Simulation summary

formula & space group & system & method & remark & result \\
\hline
SnSi4C5 & R3m & B replacing C (site 5 of 5), with 20% boron & PBE+D3(BJ) & - & calculated gap between filled and empty levels 0.000 eV \\
Si8C5Ge3 & P-4 & - & GGA-PBE & - & calculated gap between filled and empty levels 0.187 eV; calculated widest gap near the Fermi level 0.253 eV \\
Al2InGa3N3P3 & P31m & - & r²SCAN & - & calculated gap between filled and empty levels 0.000 eV \\
BN & P-6m2 & neutral Li interstitial, supercell of 48 atoms & mBJ & - & calculated gap between filled and empty levels 0.770 eV \\
BiSb3Te6 & P1 & neutral antisite Sb on the Te sublattice (site 4 of 6), supercell of 30 atoms & PBE+D3(BJ) & - & calculated gap between filled and empty levels 0.000 eV \\
PbGeSi14 & P-42m & - & GGA-PBE & - & calculated gap between filled and empty levels 0.084 eV \\
Ge3Si5 & Amm2 & neutral Si vacancy defect (next to 4 Si), +4.5% biaxial strain in the (001) plane, 32-atom supercell & PBEsol0 & doubtful: the moment doesn't fit the electron count, so bands are partly filled on this k-mesh & calculated gap between filled and empty levels 0.000 eV; net spin moment of the cell 1 μB; largest spin moment on one atom 0.131 μB \\
LaCu2InO4 & C2/m & N substituting for O (2-fold site), under +2% of biaxial strain in the (001) plane (on the ordered crystal's own axes), 25% N & HSEsol & - & calculated gap between filled and empty levels 1.326 eV; net spin moment of the cell 1 μB; largest spin moment on one atom 0.414 μB \\
rock-salt BaS & Fm-3m & neutral Ba interstitial, supercell of 32 atoms & B3LYP & - & calculated gap between filled and empty levels 0.000 eV; net spin moment of the cell 2 μB; largest spin moment on one atom 0.050 μB \\
ZrTiS4 & P-3m1 & V substituting for Ti, 1 in 4 & HSE & doubtful: the step to a band edge, which was taken from another method's bands, may not hold here & calculated gap between filled and empty levels 0.000 eV \\
Cs2AgCrCl6 & P-3m1 & neutral Cl vacancy, 30-atom cell & HSE & - & calculated gap between filled and empty levels 2.391 eV; net spin moment of the cell 10 μB; largest spin moment on one atom 3.683 μB \\
InGa3N4 & P3m1 & O replacing N (site 4 of 4), with 25% oxygen & r²SCAN & - & calculated gap between filled and empty levels 0.000 eV \\
In3NPAs & Imm2 & neutral N vacancy defect, supercell of 30 atoms & GGA-PBEsol & - & calculated gap between filled and empty levels 0.000 eV \\
Ga2AlNAs2 & Imm2 & - & GGA-PBEsol & - & calculated gap between filled and empty levels 0.000 eV \\
In4N3P & P-43m & S replacing P, 1 out of 4 & GGA-PBEsol & - & calculated gap between filled and empty levels 0.000 eV \\
CdZn5O6 & P3m1 & P substituting for O (site 4 of 6), 16.7% P & HSE & doubtful: the step to a band edge, which was taken from another method's bands, may not hold here & calculated gap between filled and empty levels 0.000 eV \\
In3P2As & Cm & neutral In vacancy defect (next to 2 As and 2 P), supercell of 30 atoms & GGA-PBE & doubtful: the moment doesn't fit the electron count, so bands are partly filled on this k-mesh & calculated gap between filled and empty levels 0.000 eV \\
InGa3Se4 & P2_1/m & neutral Ga vacancy defect (site 2 of 3), supercell of 32 atoms & GGA-PBE & - & calculated gap between filled and empty levels 0.000 eV \\
Sb4Se3Te3 & - & Bi replacing Se (site 3 of 3) in a sheet, 1 out of 6 & HSEsol & - & calculated gap between filled and empty levels 0.000 eV \\
Cs4LiFeBr8 & P4/mmm & - & PBE0 & - & calculated gap between filled and empty levels 0.688 eV; largest spin moment on one atom 3.075 μB \\
NiPS3 & C2/m & neutral Ni vacancy defect, supercell of 30 atoms & vdW-DF2 & - & calculated gap between filled and empty levels 0.000 eV \\
VCoSi & F-43m & neutral antisite vanadium on the Si sublattice, supercell of 24 atoms & r²SCAN & - & calculated gap between filled and empty levels 0.000 eV \\
CrO3 & Ama2 & N replacing O (site 3 of 3), 1 out of 24 & rVV10 & - & calculated gap between filled and empty levels 0.581 eV \\
Sn3Ge4Si3 & Cm & - & HSE & - & calculated gap between filled and empty levels 0.041 eV \\
Ga4TeSe3 & P3m1 & As substituting for Se (site 2 of 3), 16.7% As & DFT-LDA & - & calculated gap between filled and empty levels 0.000 eV \\
InSb & I-4m2 & Pb replacing In, 25% Pb doping, +1.5% biaxial strain in the (001) plane & AM05 & - & calculated gap between filled and empty levels 0.000 eV \\
InGa3Te2Se2 & P3m1 & - & PBE+D3(BJ) & - & calculated gap between filled and empty levels 0.019 eV \\
CuPt-ordered InGaAs2 & R3m & C substituting for As (next to 1 Ga and 3 In), 1 in 14 & RPBE & - & calculated gap between filled and empty levels 0.000 eV \\
CuAlSSe & Cm & under -2.25% of biaxial strain in the (11-20) plane (on the ordered crystal's own axes) & GGA-PBEsol & - & calculated gap between filled and empty levels 0.034 eV \\
PbGe2SiO8 & C2 & N replacing O (site 4 of 4), with 12.5% nitrogen & GGA-PBE & doubtful & calculated gap between filled and empty levels 1.263 eV \\
In5GaAs6 & P-4m2 & Sn substituting for Ga, 1 in 4 & r²SCAN & - & calculated gap between filled and empty levels 0.000 eV \\
CuTaS3 & Pnma & W replacing Ta, 1 out of 8 & AM05 & - & calculated gap between filled and empty levels 0.000 eV \\